{"formula": "Cr2MoRh6Pt3", "sg": "No. 12", "xc": "BLYP", "net magnetization [Bohr magnetons per atom]": 0.4}
{"formula": "Ru3AlNi2", "sg": "P3m1", "xc": "DFT (r2SCAN)", "remark": "without LO-TO splitting", "highest optical phonon frequency at Γ [cm⁻¹]": 375}
{"formula": "CaAuZn2Si", "sg": "No. 107", "case": "-2.4% [100] uniaxial strain", "xc": "HISS", "volume per atom [Å^3/atom]": 19}
{"formula": "HfTi3Ga2", "sg": "No. 164", "xc": "DFT (PBEsol)", "near-Fermi-level density of states (DOS, window half-width ≈ 0.2 eV) [states/eV per atom]": 1.076, "shear modulus (VRH average) [GPa]": 68.82, "Young's modulus (Voigt–Reuss–Hill average) [GPa]": 175.2, "elastic stiffness c11 [GPa]": 228.2, "elastic stiffness c12 [GPa]": 107.5, "elastic stiffness c13 [GPa]": 68.90}
{"formula": "Nb4Ni", "sg": "No. 69", "case": "under an applied pressure of 4 GPa", "xc": "DFT (r2SCAN)", "calculated band gap [eV]": 0.0}
{"formula": "CsYTl2I6", "sg": "No. 146", "xc": "r2SCAN+SOC", "ΔHf [eV per atom]": -1.4}
{"formula": "SrSi", "sg": "R-3m", "xc": "optB88-vdW", "near-Fermi-level density of states (DOS, window half-width ≈ 0.2 eV) [states/eV per atom]": 0.613, "mean carrier speed at the Fermi energy [10⁵ m/s]": 4.084}
{"formula": "GaAlSe3", "sg": "R32", "xc": "r2SCAN0", "calculated band gap [eV]": 1.8}